First-principles data

1. Ba2Zn3As2O2 (I4/mmm): r2SCAN+rVV10 volume 18.9 Å³ per atom
2. tetragonal Al2AgNaS4 (I-4): r2SCAN net moment 0.00 μB per atom